First-principles data

At the PET-OMat-S (machine-learned potential) level, Li$_{2}$Pd$_{7}$Pt$_{5}$Cd$_{2}$ [I$\bar{4}$2m] shows a Voigt–Reuss–Hill shear modulus of 43.97 GPa, a VRH Young's modulus of 120.0 GPa, a highest Gamma-point phonon wavenumber of the calculated cell of 354.0 1/cm and a mixing energy relative to LiPt$_{6}$Cd and LiPd$_{6}$Cd in the P4/mmm structure of -14.05 meV per atom.
At the DFT (LDA) level, the (100) facet of GaAl$_{6}$ [C2/m] (14.1-Å-thick slab) shows a calculated E$_{g}$ of 0.00 eV.
According to HSE06@PBE, the (001) facet of Sr$_{2}$PdO$_{3}$ [Immm] (6.4-Å-thick slab) has a VBM depth below vacuum of 4.17 eV.
At the MACE-MPA-0 (machine-learned potential) level, a 2D form of ordered Al$_{0.75}$Ga$_{0.25}$Te$_{0.5}$Se$_{0.25}$S$_{0.25}$ shows an enthalpy of mixing from the two-dimensional end members Ga$_{4}$Te$_{2}$SeS and Al$_{4}$Te$_{2}$SeS of the same structure type of -3.363 meV per atom.
At the PET-MAD-S 1.6 (machine-learned potential) level, a neutral Cs monovacancy in elpasolite cesium silver antimony chloride (30-atom simulation cell, with respect to the elemental phases) shows a formation energy E$_{f}$ of 4.07 eV.
According to DFT (PBEsol), the (11$\bar{2}$0) facet of MgScGaO$_{4}$ [R3m] (6.6-Å-thick slab) has a surface energy of 1.22 J m-2.
At the PBE+D3(BJ) level, a sheet of W2MoS3Se3 [Cm] (2 layers) shows a cleaving energy of 0.57 J m-2.
At the DFT (PBEsol) level, a neutral Mo monovacancy (site 1 of 2) in MoN (molybdenum mononitride) [P6$_{3}$/mmc] (32-site supercell) shows a N(E) within ~0.4 eV of E$_{F}$ of 0.397 states/eV per atom.